Calculated properties

r²SCAN run on Ca1 Pd1 Sr2 in Cmcm finished: reflectance (450 nm) = 40 %, reflectance (550 nm) = 62 %, reflectance (633 nm) = 66 %, reflectance (650 nm) = 67 %
r²SCAN run on Au1 Ni2 Ta1 in I-4m2 finished: reflectance (450 nm) = 58 %, reflectance (550 nm) = 55 %, reflectance (633 nm) = 53 %, reflectance (650 nm) = 53 %
r²SCAN run on YScZn2Sn2 in P63/mmc finished: reflectance (450 nm) = 48 %, reflectance (550 nm) = 52 %, reflectance (633 nm) = 56 %, reflectance (650 nm) = 56 %
r²SCAN run on Al1 Co4 Se8 in F-43m finished: reflectance (450 nm) = 32 %, reflectance (550 nm) = 40 %, reflectance (633 nm) = 42 %, reflectance (650 nm) = 41 %
r²SCAN run on Al8 Au4 Ga1 Sr1 in P4mm finished: reflectance (450 nm) = 44 %, reflectance (550 nm) = 33 %, reflectance (633 nm) = 51 %, reflectance (650 nm) = 56 %
r²SCAN run on Ti2CrNiRh2Al2 in P-4m2 finished: reflectance (450 nm) = 47 %, reflectance (550 nm) = 50 %, reflectance (633 nm) = 53 %, reflectance (650 nm) = 53 %
r²SCAN run on TbRh3C in Pm-3m finished: reflectance (450 nm) = 52 %, reflectance (550 nm) = 55 %, reflectance (633 nm) = 50 %, reflectance (650 nm) = 49 %
r²SCAN run on BaCu2In5 in Immm finished: reflectance (450 nm) = 67 %, reflectance (550 nm) = 71 %, reflectance (633 nm) = 71 %, reflectance (650 nm) = 71 %
r²SCAN run on C1 Hf3 In1 in Cmcm finished: reflectance (450 nm) = 43 %, reflectance (550 nm) = 46 %, reflectance (633 nm) = 47 %, reflectance (650 nm) = 46 %
r²SCAN run on TaNbAu2 in Pmma finished: reflectance (450 nm) = 56 %, reflectance (550 nm) = 58 %, reflectance (633 nm) = 57 %, reflectance (650 nm) = 58 %
r²SCAN+rVV10 run on Y5AlTe4 in I4/m finished: reflectance (450 nm) = 29 %, reflectance (550 nm) = 34 %, reflectance (633 nm) = 34 %, reflectance (650 nm) = 34 %
r²SCAN run on B4 Co2 W1 in Immm finished: reflectance (450 nm) = 49 %, reflectance (550 nm) = 56 %, reflectance (633 nm) = 58 %, reflectance (650 nm) = 59 %
r²SCAN run on Pt3 Sb2 in Ibam finished: reflectance (450 nm) = 50 %, reflectance (550 nm) = 53 %, reflectance (633 nm) = 58 %, reflectance (650 nm) = 60 %
r²SCAN run on Ga4 La2 Ni1 Sn2 in I4/mmm finished: reflectance (450 nm) = 57 %, reflectance (550 nm) = 60 %, reflectance (633 nm) = 64 %, reflectance (650 nm) = 65 %
r²SCAN run on La1 Sc1 Sn1 in P4/nmm finished: reflectance (450 nm) = 45 %, reflectance (550 nm) = 48 %, reflectance (633 nm) = 46 %, reflectance (650 nm) = 46 %
r²SCAN+rVV10 run on ZrBi2 in C2/m finished: reflectance (450 nm) = 52 %, reflectance (550 nm) = 50 %, reflectance (633 nm) = 49 %, reflectance (650 nm) = 50 %